Calculated properties

According to PBEsol on r2SCAN+rVV10 geometries, a perovskite-type SrTiO3/SrHfO3 superlattice with (110) interfaces (P21 structure at zero stress, 3 + 1 cation planes per period, a ≤ b (pseudocubic)) (remark: not checked against measurements) has an average hafnium Born charge along a of 6.72 e, a bb component of the Born effective charge tensor averaged over Hf sites of 6.69 e, an average Born effective charge of Hf along the c axis of 5.76 e, an average oxygen Born charge along a of -3.05 e, a bb component of the Born effective charge tensor averaged over O sites of -3.09 e and an average Born effective charge of O along the c axis of -2.83 e.